Simulation summary

Calculations on the reaction H2(g) + Cl* → H* + HCl(g) (exchange with a surface group; the two bonds swap partners) at a surface Si atom on chlorine-passivated silicon (001) 2×1 surface at −3.0% strain parallel to the surface (surface supercell of 2.22 nm²) with HSE06-D3(BJ)//r²SCAN+rVV10 (remark: not checked against measurements) yield an adsorption energy before reaction (negative if bound) of -0.04 eV, a reaction energy (from the separated reactants to the separated products) of 0.72 eV, a reaction energy (from the separated reactants to the adsorbed products, before desorption) of 0.53 eV and a desorption energy of the gaseous product of 0.19 eV.